Simulation summary

Crystal, System, Method, Remark, Result
reaction Sc(MeCp)3(g) + 9/4 [AlH(CH3)2]2(g) → Al3Sc(s) + 3/2 Al(CH3)3(g) + 3 cyclo[C(CH2)CHCHCHCH](g) + 3/2 H2(g) + 9/2 CH4(g), -, CCSD(T) with measured sublimation enthalpies and rev-vdW-DF2's formation energy of the solid, -, enthalpy change of the reaction at 298 K 4.15 eV
HCO adsorbed on the (211) face of iridium with an existing adlayer of 1.6 acac/nm², "1.82 nm² cell, acac: acetylacetonate", optB88-vdW//rev-vdW-DF2, the same calculation in rev-vdW-DF2 missed its lab check on clean surfaces; the layer has a lower arrangement that the search missed; the search may have missed a lower arrangement of the layer, "formation energy referenced to gas-phase CH4, H2O and H2 0.64 eV"